With r2SCAN+SOC, we obtain for the (010) surface of In5P2Sb3 [Immm] (8.7 Å film) (remark: doubtful: it includes the strain energy of another functional's geometry) a surface energy of 0.39 J/m². Calculations on the (001) surface of Tl2CdGeS4 [I-42m] (16.2 Å film) with DFT-PBEsol yield a surface energy of 0.83 J/m². With MACE-MPA-0 (machine-learned potential), we obtain for the (110) Ru₄VZr₅ surface [P4/mmm] (6.8 Å film) a surface energy of 1.85 J/m². Calculations on the (100) Rh₃W surface [Pmmn] (6.5 Å film) with r2SCAN+SOC (remark: doubtful: it includes the strain energy of another functional's geometry) yield a surface energy of 2.67 J/m². With SevenNet-l3i5 (machine-learned potential), we obtain for the (11-20) SnNb₄C₂P surface [P-6m2] (4.9 Å film) a surface energy of 1.95 J/m². Calculations on the (001) Ag₈Pt surface [I4/mmm] (6.0 Å film) with SOGGA (remark: doubtful: it includes the strain energy of another functional's geometry) yield a surface energy of 1.33 J/m². Calculations on the (100) NiCoRu surface [C2/m] (10.5 Å film) with DFT-PBEsol yield a surface energy of 2.73 J/m². With WC, we obtain for the (110) Sn₅GaMg₄ surface [P4/mmm] (9.4 Å film) (remark: doubtful: it includes the strain energy of another functional's geometry) a surface energy of 0.55 J/m².